Computed values

Sr5Mg4Zn (space group P4/mmm), (101) surface plane, film 11.9 angstroms in thickness
functional: r2SCAN
remark: doubtful: it includes the strain energy of another functional's geometry
surface formation energy: 0.61 J/m^2

La7RuPt4 (space group Cm), neutral antisite Pt on the La sublattice (Pt_La) (site 6 of 7), pure-element reservoirs, 36-atom supercell
functional: r2SCAN+D3(BJ)
formation enthalpy: 1.27 eV

Zr10Ga6N (space group P-31m), neutral missing Zr atom (v_Zr) (site 3 of 3), calculated in a cell of 34 atoms
functional: HSE06
D(E) averaged from about 0.4 eV below to about 0.4 eV above EF: 0.593 states/eV per atom

Sc2AgGa (space group P4/mmm), (110) surface plane, film 7.0 angstroms in thickness
functional: SOGGA
remark: doubtful: it includes the strain energy of another functional's geometry
surface formation energy: 1.42 J/m^2

Mg2CdHgTe4 (space group I-4), Bi at the Te position (Bi_Te), sublattice concentration 1/16
functional: LMBJ
remark: doubtful
net spin magnetic moment per cell: 1 μ_B
maximum spin magnetic moment on a single atom: 0.315 μ_B

IrGe (space group Pnma)
functional: LDA
D(E) averaged from about 0.4 eV below to about 0.4 eV above EF: 0.517 states/eV per atom

La2IrPd (space group Amm2), (010) surface plane, film 3.9 angstroms in thickness
functional: mBEEF
remark: doubtful: it includes the strain energy of another functional's geometry
surface formation energy: 0.81 J/m^2

rhombohedral double perovskite Ba2BiTaO6, Zr at the Bi position (Zr_Bi), sublattice concentration 1/4
functional: r2SCAN+rVV10
substitutional energy: -5.23 eV

FeIrGa (space group P-62m), (10-10) surface plane, film 4.1 angstroms in thickness
functional: HSE06
electron work function: 4.64 eV

ZrCuGe2 (space group P4/nmm)
functional: HSE06
D(E) averaged from about 0.4 eV below to about 0.4 eV above EF: 0.317 states/eV per atom

CaY3Zr2N6 (space group C2/m), neutral missing N atom (v_N) (next to 2 Ca, 3 Y and 1 Zr), calculated in a cell of 36 atoms
functional: r2SCAN+SOC
D(E) averaged from about 0.4 eV below to about 0.4 eV above EF: 0.196 states/eV per atom

Ga3Al3P4As2 (space group P3m1)
functional: HISS
computed widest band gap in the vicinity of the Fermi level: 2.406 eV
computed ε(lowest unoccupied) − ε(highest occupied): 2.406 eV